{"formula": "ordered Cd0.5Zn0.5Te", "sg": "Cm, #8", "xc": "r²SCAN+rVV10", "electron density-of-states effective mass [mₑ]": 0.10, "effective DOS Nc (T = 300 K) [cm^-3]": 8.4e+17, "spacing of the two lowest CBs [eV]": 0.60, "effective mass of a hole (m*h) [mₑ]": 0.50, "valence-band density-of-states effective mass [mₑ]": 0.82, "effective density of states in the valence band at room temperature [cm^-3]": 1.8e+19}
{"formula": "Ca4Bi2N", "sg": "I4/mmm, #139", "xc": "r²SCAN+rVV10", "CIELAB lightness": 49, "CIE a*": -4, "b* coordinate in CIELAB colour space": -17, "CIELAB chroma": 17}
{"formula": "PaAgSbN", "sg": "P4/nmm, #129", "xc": "DFT (r2SCAN)", "number of electrons in occupied 6d states per Pa atom": 2.1, "normalized first moment of the occupied Pa 6d projected density of states about EF [eV]": -4.57, "number of electrons in occupied 5f states per Pa atom": 1.6, "normalized first moment of the occupied Pa 5f projected density of states about EF [eV]": -2.53, "number of electrons in occupied 4d states per Ag atom": 9.8, "normalized first moment of the occupied Ag 4d projected density of states about EF [eV]": -5.28}
{"formula": "Ba4Cr2NbS9", "sg": "P321, #150", "xc": "DFT (r2SCAN)", "electron density-of-states effective mass [mₑ]": 4.8, "effective DOS Nc (T = 300 K) [cm^-3]": 2.7e+20, "energy offset of the next same-spin conduction band [eV]": 0.00, "absolute energy difference between the majority- and minority-spin conduction band edges [eV]": 0.02, "effective mass of a hole (m*h) [mₑ]": 1.5, "valence-band density-of-states effective mass [mₑ]": 1.8}
{"formula": "AgIn5Ga4", "sg": "P4/mmm", "xc": "DFT (r2SCAN)", "mean atoms-in-molecules (AIM) charge on Ag [e]": -0.25, "mean atoms-in-molecules (AIM) charge on In [e]": 0.13, "mean atoms-in-molecules (AIM) charge on Ga [e]": -0.10}
{"formula": "Y3Pt5Cu2", "sg": "P4/mbm, #127", "xc": "DFT (r2SCAN)", "number of electrons in occupied 4d states per Y atom": 2.0, "normalized first moment of the occupied Y 4d projected density of states about EF [eV]": -3.04, "number of electrons in occupied 5d states per Pt atom": 9.0, "normalized first moment of the occupied Pt 5d projected density of states about EF [eV]": -3.39, "number of electrons in occupied 3d states per Cu atom": 9.7, "normalized first moment of the occupied Cu 3d projected density of states about EF [eV]": -3.19}
{"formula": "C9H10N4O2S", "sg": "P-1", "xc": "r²SCAN+rVV10", "mean atomic volume [Å³/atom]": 9}
{"formula": "Sr2CaBiO6", "sg": "C2/m, #12", "xc": "DFT (r2SCAN)", "net spin moment [μB per atom]": 0.1}
{"formula": "Cu8Ag", "sg": "Immm, #71", "xc": "DFT (r2SCAN)", "zz component of the Ag electric-field-gradient tensor in its principal axis system [×10²¹ V/m²]": 2.55, "quadrupole asymmetry parameter for silver": 0.22}
{"formula": "MgMnGa4Se8", "sg": "P-4", "xc": "r²SCAN+rVV10 shifted to the HSE06 gap", "E_onset (direct absorption, α = 1/μm) [eV]": 2.91, "calculated offset of the absorption onset above the band gap [eV]": 0.07, "E_onset (direct absorption, α = 10/μm) [eV]": 3.40, "α_direct at λ = 589 nm [per μm]": 0.00, "maximum theoretical PV efficiency for a 0.5-micrometer-thick absorber (direct absorption only) [%]": 5.6}
{"formula": "SrTiN2", "sg": "P4/nmm, #129", "xc": "r²SCAN shifted to the HSE06 gap", "static refractive index n(0)": 2.59, "optical permittivity ε_opt": 6.70, "real refractive index (589 nm)": 2.89, "long-wavelength refractive-index anisotropy": 0.074, "birefringence (λ = 589 nm)": 0.140, "E_onset (direct absorption, α = 1/μm) [eV]": 1.96}
{"formula": "Sc2Pd", "sg": "Fd-3m", "xc": "DFT (r2SCAN)", "average QTAIM atomic volume of Sc [Å^3]": 13.8, "average QTAIM atomic volume of Pd [Å^3]": 29.9}